Simulation summary

Within HSE06 on r2SCAN geometries, an H atom (neighbours Zn at 1.70 Å (which has 3 O), In at 2.04 Å (4 O); nearest O at 2.66 and 2.71 Å) at an O vacancy holding one H (charge 0; as H on metal; the missing O was bonded to 1 In, 1 Ga and 1 Zn; nearest metals Ga at 1.7 Å, In at 1.8 Å, Zn at 2.1 Å, Ga at 3.5 Å and Zn at 3.6 Å) in amorphous In-Ga-Zn oxide (In:Ga:Zn = 1:4:1) (remark: not checked against measurements; a learned potential made the glass; it may ionize in a larger cell; this form is never the stable one in HSE06) is found to have a ¹H Fermi contact hyperfine coupling of 282 MHz, a weakest principal hyperfine coupling to the hydrogen-1 nucleus of 277 MHz, an intermediate-magnitude principal value of the ¹H hyperfine tensor of 279 MHz and a largest-magnitude principal value of the ¹H hyperfine tensor of 290 MHz. Within DFT-r2SCAN, an H atom (neighbours Ga at 1.64 Å (which has 4 O), Zn at 2.02 Å (3 O); nearest O at 2.68 and 2.77 Å) at an O vacancy holding one H (charge 0; as H on metal; the missing O was bonded to 2 Ga and 1 Zn; nearest metals Ga at 1.7 Å, Zn at 2.0 Å, Ga at 2.8 Å, Ga at 3.3 Å and Ga at 3.3 Å) in amorphous In-Ga-Zn oxide (In:Ga:Zn = 1:3:2) (remark: not checked against measurements; a learned potential made the glass; it may ionize in a larger cell; this form is never the stable one in HSE06) is found to have a ¹H Fermi contact hyperfine coupling of 7.5 MHz, a weakest principal hyperfine coupling to the hydrogen-1 nucleus of 6.6 MHz, an intermediate-magnitude principal value of the ¹H hyperfine tensor of 6.9 MHz and a largest-magnitude principal value of the ¹H hyperfine tensor of 9.2 MHz. An H atom (neighbours Zn at 1.70 Å (which has 5 O), In at 2.07 Å (4 O), In at 2.43 Å (5 O); nearest O at 2.40 and 2.41 Å) with the most spin in its sphere at interstitial H (charge 0; as H on metal; nearest metals Zn at 1.7 Å, In at 2.1 Å, In at 2.4 Å, In at 3.0 Å and In at 3.3 Å) in amorphous In-Zn oxide (In:Zn = 1:1) was studied in LAK on r2SCAN geometries (remark: a learned potential made the glass; the structure isn't a minimum in HSE06; this form is never the stable one in HSE06), where its ¹H Fermi contact hyperfine coupling equals 587 MHz, its weakest principal hyperfine coupling to the hydrogen-1 nucleus equals 584 MHz, its intermediate-magnitude principal value of the ¹H hyperfine tensor equals 588 MHz and its largest-magnitude principal value of the ¹H hyperfine tensor equals 590 MHz. Within LAK on r2SCAN geometries, an H atom (neighbours Ga at 1.61 Å (which has 3 O), Zn at 1.86 Å (3 O); nearest O at 2.63 and 2.66 Å) at an O vacancy holding one H (charge 0; as H on metal; the missing O was bonded to 2 Ga and 2 Zn; nearest metals Ga at 1.8 Å, Ga at 1.8 Å, Zn at 2.3 Å, Zn at 2.3 Å and Zn at 3.5 Å) in a-Ga-Zn-O (cation ratio Ga:Zn = 1:1) (remark: not checked against measurements; a learned potential made the glass; this form is never the stable one in HSE06) is found to have a ¹H Fermi contact hyperfine coupling of 82.1 MHz, a weakest principal hyperfine coupling to the hydrogen-1 nucleus of 77.7 MHz, an intermediate-magnitude principal value of the ¹H hyperfine tensor of 78.9 MHz and a largest-magnitude principal value of the ¹H hyperfine tensor of 89.8 MHz. Within LAK on r2SCAN geometries, an H atom (neighbours Ga at 1.63 Å (which has 3 O), Zn at 1.77 Å (3 O); nearest O at 2.70 and 2.71 Å) at an O vacancy holding one H (charge 0; as H on metal; the missing O was bonded to 2 Ga and 1 Zn; nearest metals Zn at 1.8 Å, Ga at 1.9 Å, Ga at 1.9 Å, Zn at 3.2 Å and In at 3.3 Å) in InGaZnO₄ in the amorphous phase (remark: not checked against measurements; a learned potential made the glass; it may ionize in a larger cell; this form is never the stable one in HSE06) is found to have a ¹H Fermi contact hyperfine coupling of 98 MHz, a weakest principal hyperfine coupling to the hydrogen-1 nucleus of 94.0 MHz, an intermediate-magnitude principal value of the ¹H hyperfine tensor of 97.0 MHz and a largest-magnitude principal value of the ¹H hyperfine tensor of 104 MHz. Within HSE06 on r2SCAN geometries, an H atom (neighbours In at 1.79 Å (which has 5 O), Ga at 2.02 Å (5 O), Zn at 2.04 Å (4 O); nearest O at 2.37 and 2.41 Å) at an O vacancy holding one H (charge 0; as H on metal; the missing O was bonded to 1 In and 2 Ga; nearest metals In at 1.5 Å, Ga at 1.8 Å, Zn at 2.3 Å, Ga at 2.8 Å and Zn at 3.7 Å) in amorphous In-Ga-Zn-O (In:Ga:Zn = 1:2:1) (remark: not checked against measurements; a learned potential made the glass; this form is never the stable one in HSE06) is found to have a ¹H Fermi contact hyperfine coupling of 18 MHz, a weakest principal hyperfine coupling to the hydrogen-1 nucleus of 17.0 MHz, an intermediate-magnitude principal value of the ¹H hyperfine tensor of 17.3 MHz and a largest-magnitude principal value of the ¹H hyperfine tensor of 19.6 MHz. Within LAK on r2SCAN geometries, an H atom (no metal; nearest O at 2.38 and 2.60 Å) with the most spin in its sphere at interstitial H (charge 0; as unbonded H; nearest metals Ga at 2.6 Å, Ga at 2.9 Å, Ga at 2.9 Å, Ga at 2.9 Å and Ga at 3.0 Å) in Ga₂O₃ in the amorphous phase (remark: a learned potential made the glass; the structure isn't a minimum in HSE06; this form is never the stable one in HSE06) is found to have a ¹H Fermi contact hyperfine coupling of 1373 MHz, a weakest principal hyperfine coupling to the hydrogen-1 nucleus of 1370 MHz, an intermediate-magnitude principal value of the ¹H hyperfine tensor of 1373 MHz and a largest-magnitude principal value of the ¹H hyperfine tensor of 1377 MHz. An H atom (neighbours Zn at 1.67 Å (which has 3 O), Zn at 1.68 Å (4 O); nearest O at 2.91 and 2.95 Å) at an O vacancy holding one H (charge 0; as H on metal; the missing O was bonded to 1 In and 2 Zn; nearest metals Zn at 1.8 Å, Zn at 2.2 Å, Zn at 2.8 Å, In at 3.0 Å and Zn at 3.3 Å) in amorphous In-Ga-Zn-O (In:Ga:Zn = 1:1:2) was studied in DFT-r2SCAN (remark: not checked against measurements; a learned potential made the glass; it may ionize in a larger cell; this form is never the stable one in HSE06), where its ¹H Fermi contact hyperfine coupling equals 31.4 MHz, its weakest principal hyperfine coupling to the hydrogen-1 nucleus equals 29.3 MHz, its intermediate-magnitude principal value of the ¹H hyperfine tensor equals 29.6 MHz and its largest-magnitude principal value of the ¹H hyperfine tensor equals 35.2 MHz. Within HSE06 on r2SCAN geometries, an H atom (neighbours Ga at 1.65 Å (which has 3 O), Zn at 1.95 Å (3 O), Zn at 2.25 Å (3 O); nearest O at 2.75 and 2.83 Å) at an O vacancy holding one H (charge 0; as H on metal; the missing O was bonded to 1 Ga and 3 Zn; nearest metals Ga at 1.8 Å, Zn at 2.1 Å, Zn at 2.2 Å, Zn at 3.0 Å and Ga at 3.3 Å) in a-Ga-Zn-O (cation ratio Ga:Zn = 1:2) (remark: not checked against measurements; a learned potential made the glass; this form is never the stable one in HSE06) is found to have a ¹H Fermi contact hyperfine coupling of 11.9 MHz, a weakest principal hyperfine coupling to the hydrogen-1 nucleus of 8.4 MHz, an intermediate-magnitude principal value of the ¹H hyperfine tensor of 8.5 MHz and a largest-magnitude principal value of the ¹H hyperfine tensor of 18.8 MHz. Within HSE06 on r2SCAN geometries, an H atom (neighbours Zn at 1.76 Å (which has 3 O), Zn at 1.80 Å (4 O); nearest O at 2.22 and 2.30 Å) with the most spin in its sphere at interstitial H (charge 0; as H on metal; nearest metals Zn at 1.8 Å, Zn at 1.8 Å, Ga at 2.4 Å, Ga at 2.7 Å and Zn at 3.0 Å) in amorphous In-Ga-Zn-O (In:Ga:Zn = 1:3:6) (remark: a learned potential made the glass; the structure isn't a minimum in HSE06; this form is never the stable one in HSE06) is found to have a ¹H Fermi contact hyperfine coupling of 946 MHz, a weakest principal hyperfine coupling to the hydrogen-1 nucleus of 945 MHz, an intermediate-magnitude principal value of the ¹H hyperfine tensor of 946 MHz and a largest-magnitude principal value of the ¹H hyperfine tensor of 948 MHz. An H atom (neighbours Zn at 1.69 Å (which has 4 O), In at 2.04 Å (4 O); nearest O at 2.35 and 2.56 Å) at interstitial H (charge 0; as H on metal; nearest metals Zn at 1.7 Å, In at 2.0 Å, Zn at 3.1 Å, In at 3.2 Å and Ga at 3.3 Å) in amorphous In-Ga-Zn-O (In:Ga:Zn = 2:1:2) was studied in HSE06 on r2SCAN geometries (remark: a learned potential made the glass; the structure isn't a minimum in HSE06; this form is never the stable one in HSE06), where its ¹H Fermi contact hyperfine coupling equals 639 MHz, its weakest principal hyperfine coupling to the hydrogen-1 nucleus equals 636 MHz, its intermediate-magnitude principal value of the ¹H hyperfine tensor equals 638 MHz and its largest-magnitude principal value of the ¹H hyperfine tensor equals 643 MHz. Within HSE06 on r2SCAN geometries, an H atom (neighbours Ga at 1.63 Å (which has 3 O), In at 2.19 Å (4 O); nearest O at 2.57 and 2.79 Å) at an O vacancy holding one H (charge 0; as H on metal; the missing O was bonded to 1 In and 2 Ga; nearest metals In at 1.9 Å, Ga at 2.0 Å, Ga at 2.3 Å, Ga at 3.2 Å and Ga at 3.6 Å) in a-In-Ga-O (cation ratio In:Ga = 1:5) (remark: not checked against measurements; a learned potential made the glass; this form is never the stable one in HSE06) is found to have a ¹H Fermi contact hyperfine coupling of 168 MHz, a weakest principal hyperfine coupling to the hydrogen-1 nucleus of 160 MHz, an intermediate-magnitude principal value of the ¹H hyperfine tensor of 161 MHz and a largest-magnitude principal value of the ¹H hyperfine tensor of 184 MHz.